{"formula": "Y3Co2Ga", "sg": "#123", "xc": "DFT-PBEsol", "density [g/cm³]": 6.488, "mean distance to the nearest neighbour [Å]": 2.891, "lattice constant a [Å]": 3.353, "lattice constant c [Å]": 10.34, "mean distance from the Y site to its first shell of neighbours [Å]": 3.091}
{"formula": "Na2CdGeS4", "sg": "#121", "xc": "DFT-PBEsol", "density [g/cm³]": 3.595, "mean distance to the nearest neighbour [Å]": 2.465, "lattice constant a [Å]": 7.173, "lattice constant c [Å]": 6.450, "mean distance from S to its 2 nearest neighbours [Å]": 2.402}
{"formula": "RbNbSe3", "sg": "Cmc21", "xc": "DFT-PBEsol", "density [g/cm³]": 5.024, "mean distance to the nearest neighbour [Å]": 2.673, "lattice constant a [Å]": 7.341, "lattice constant b [Å]": 12.43, "lattice constant c [Å]": 6.019, "mean distance from the Se site to its first shell of neighbours [Å]": 2.561}
{"formula": "Sb4O4SeS", "sg": "Pm", "xc": "r2SCAN+D3(BJ)", "density [g/cm³]": 4.982, "mean distance to the nearest neighbour [Å]": 2.100, "lattice constant a [Å]": 5.647, "lattice constant b [Å]": 3.507, "lattice constant c [Å]": 11.18, "β of the conventional cell [°]": 94.93}
{"formula": "Sc3TiAu4", "sg": "#123", "xc": "DFT-r2SCAN", "density [g/cm³]": 10.69, "mean distance to the nearest neighbour [Å]": 2.892, "lattice constant a [Å]": 3.375, "lattice constant c [Å]": 13.23, "mean distance from the Au site to its first shell of neighbours [Å]": 3.086}
{"formula": "CrFeCoPb", "sg": "#216", "xc": "DFT-r2SCAN", "remark": "doubtful: the cells may be in different spin or electronic states, so their differences needn't come from the stated change", "density [g/cm³]": 10.91, "mean distance to the nearest neighbour [Å]": 2.644, "lattice constant a [Å]": 6.107, "mean distance from the Pb site to its 8 nearest neighbours [Å]": 2.644}
{"formula": "Cu3Ga", "sg": "#139", "xc": "DFT-r2SCAN", "density [g/cm³]": 8.903, "mean distance to the nearest neighbour [Å]": 2.576, "lattice constant a [Å]": 3.658, "lattice constant c [Å]": 7.257, "mean distance from the Ga site to its 12 nearest neighbours [Å]": 2.580}
{"formula": "Ta6CSb", "sg": "#148", "xc": "DFT-r2SCAN", "density [g/cm³]": 14.93, "mean distance to the nearest neighbour [Å]": 2.258, "lattice constant a [Å]": 7.969, "lattice constant c [Å]": 7.399, "mean distance from the Ta site to its first shell of neighbours [Å]": 2.156}
{"formula": "MgScIrSi", "sg": "#216", "xc": "DFT-r2SCAN", "density [g/cm³]": 7.831, "mean distance to the nearest neighbour [Å]": 2.712, "lattice constant a [Å]": 6.263, "mean distance from the Si site to its 8 nearest neighbours [Å]": 2.712}
{"formula": "magnesium indium selenide (MgIn2Se4)", "sg": "#121", "xc": "DFT-r2SCAN", "density [g/cm³]": 4.705, "mean distance to the nearest neighbour [Å]": 2.591, "lattice constant a [Å]": 5.816, "lattice constant c [Å]": 11.89, "mean distance from the In site to its 4 nearest neighbours [Å]": 2.607}
{"formula": "sodium metazirconate (Na2ZrO3)", "sg": "#15", "xc": "DFT-r2SCAN", "density [g/cm³]": 3.438, "mean distance to the nearest neighbour [Å]": 2.089, "lattice constant a [Å]": 10.10, "lattice constant b [Å]": 6.655, "lattice constant c [Å]": 5.921, "β of the conventional cell [°]": 115.9, "expt.": "density = 4 g/cm³"}
{"formula": "VCuAl", "sg": "I4mm", "xc": "DFT-r2SCAN", "density [g/cm³]": 5.995, "mean distance to the nearest neighbour [Å]": 2.567, "lattice constant a [Å]": 2.712, "lattice constant c [Å]": 10.65, "mean distance from the V site to its 12 nearest neighbours [Å]": 2.670}